First-principles data

At the PET-OMat-S (machine-learned potential) level, Ni3Bi (I4/mmm) shows an elastic constant C44 of 40.15 GPa, a Poisson's ratio (Hill) of 0.387, a longitudinal wave speed c_L in a polycrystal of 4.082 km/s, a transverse elastic wave velocity in the polycrystal of 1.752 km/s and a Debye characteristic temperature from elastic data of 244.8 K. According to HSE03, MgPd2Zr (Fm-3m) has an elastic constant C44 of 47.74 GPa, a Poisson's ratio (Hill) of 0.363, a longitudinal wave speed c_L in a polycrystal of 4.777 km/s, a transverse elastic wave velocity in the polycrystal of 2.216 km/s and a Debye characteristic temperature from elastic data of 287.1 K. At the SevenNet-l3i5 (machine-learned potential) level, AsO6SbSr (P312) shows an elastic constant C44 of 37.59 GPa, a Poisson's ratio (Hill) of 0.286, a longitudinal wave speed c_L in a polycrystal of 5.676 km/s, a transverse elastic wave velocity in the polycrystal of 3.106 km/s and a Debye characteristic temperature from elastic data of 427.4 K. According to MACE-MPA-0 (machine-learned potential), Na3NO3Se (R3c) has an elastic constant C44 of 21.81 GPa, a Poisson's ratio (Hill) of 0.357, a longitudinal wave speed c_L in a polycrystal of 4.449 km/s, a transverse elastic wave velocity in the polycrystal of 2.099 km/s and a Debye characteristic temperature from elastic data of 283.2 K. According to PET-OMAD-S (machine-learned potential), Cd4Sn2S3Te3 (P3m1) has an elastic constant C44 of 30.97 GPa, a Poisson's ratio (Hill) of 0.309, a longitudinal wave speed c_L in a polycrystal of 3.761 km/s, a transverse elastic wave velocity in the polycrystal of 1.978 km/s and a Debye characteristic temperature from elastic data of 227.4 K. At the MACE-MPA-0 (machine-learned potential) level, Ag2As2BaMgO8 (P-3) shows an elastic constant C44 of 25.34 GPa, a Poisson's ratio (Hill) of 0.333, a longitudinal wave speed c_L in a polycrystal of 4.524 km/s, a transverse elastic wave velocity in the polycrystal of 2.264 km/s and a Debye characteristic temperature from elastic data of 311.9 K. According to SevenNet-l3i5 (machine-learned potential), N5Ta2V3 (P-6m2) has an elastic constant C44 of 10.08 GPa and a Poisson's ratio (Hill) of 0.416. At the MACE-MPA-0 (machine-learned potential) level, CoNiSn (P-62m) shows an elastic constant C44 of 44.49 GPa, a Poisson's ratio (Hill) of 0.376, a longitudinal wave speed c_L in a polycrystal of 4.554 km/s, a transverse elastic wave velocity in the polycrystal of 2.031 km/s and a Debye characteristic temperature from elastic data of 281.4 K.